First-principles data

We ran r²SCAN on Sc2HfFe [Pnma] and found that its net moment is 0.00 μB/atom. We ran r²SCAN on BaPt$_{3}$P$_{2}$ [C2/m, monoclinic] and found that its energy above hull is 0.0 meV/atom, its cohesive energy is 5.25 eV/atom, its density is 10.71 g/cm³ and its formation energy with spin-orbit coupling is -0.902 eV/atom. When La4PdS7 [C2/m] is calculated with HSE06, the theoretical least direct gap is 0.82 eV, the theoretical band gap with spin-orbit coupling is 0.57 eV and the theoretical least direct gap with spin-orbit coupling is 0.83 eV. We ran r2SCAN+rVV10 on KTl$_{2}$IrBr$_{8}$ [P2/m, monoclinic] and found that its permittivity at 633 nm (ε1) is 3.8 and its permittivity at 633 nm (ε2) is 2.6. When V$_{4}$Si$_{4}$O$_{13}$ [P-1, triclinic] is calculated with r2SCAN+U, the mean electron mass is 47.00 m_e. We ran r²SCAN on V$_{6}$CrGe [Amm2, orthorhombic] and found that its field gradient Vzz (Cr) is -3.16 ×10²¹ V/m², its field gradient's asymmetry (Cr) is 0.25, its quadrupole coupling size (Cr) is 11.5 MHz, its highest NQR line (Cr) is 5.79 MHz, its field gradient Vzz (Ge) is -2.37 ×10²¹ V/m² and its field gradient's asymmetry (Ge) is 0.46. When CaMg$_{2}$Ni$_{9}$ [R-3m, rhombohedral] is calculated with r²SCAN, the bulk modulus is 137 GPa. We ran r2SCAN+rVV10 on Na$_{3}$GaBr$_{4}$ [Cmmm, orthorhombic] and found that its mean electron mass is 0.58 m_e. We ran r2SCAN+rVV10 on Sr2SnSb4 [P-4m2] and found that its theoretical band gap with spin-orbit coupling is 0.00 eV. When CoSF [P2/m] is calculated with r²SCAN, the mean Bader basin volume (Co) is 9.8 Å³, the mean Bader basin volume (S) is 18.2 Å³ and the mean Bader basin volume (F) is 12.2 Å³. When Rb$_{2}$Hg$_{2}$Bi [Immm, orthorhombic] is calculated with r2SCAN+rVV10, the interband ε2 (3 eV) is 8.4 and the interband ε2 (5 eV) is 2.6. We ran r²SCAN on Mn$_{2}$PdCuSb$_{2}$ [R3m, rhombohedral] and found that its plasma frequency is 4.46 eV, its rms Fermi velocity is 8.80 ×10⁵ m/s, its resistivity times mean free path is 22.7 ×10⁻¹⁶ Ω m², its lowest plasma frequency is 4.40 eV, its highest plasma frequency is 4.48 eV and its resistivity times mean free path along best axis is 22.0 ×10⁻¹⁶ Ω m². We ran r2SCAN+U on NaTl2CeI6 [R3] and found that its energy above hull is 31 meV/atom and its density is 4.88 g/cm³. When Ca2CrTaO6 [P21/m] is calculated with r2SCAN+U, the hole mass (along b) is 5.4 m_e, the hole mass (along [10−1]) is 14 m_e and the hole mass (at 2° from [101]) is 27 m_e. We ran r²SCAN on SrAg$_{4}$Au [F-43m, cubic] and found that its states at the Fermi level is 0.38 per eV per atom. We ran r2SCAN with spin–orbit coupling on LiTlSrCl$_{4}$ [P2$_{1}$/m, monoclinic] and found that its valence spin splitting is 0.00 meV, its valence spin splitting coefficient α is 0.00 eV Å, its conduction spin splitting is 0.00 meV and its conduction spin splitting coefficient α is 0.00 eV Å.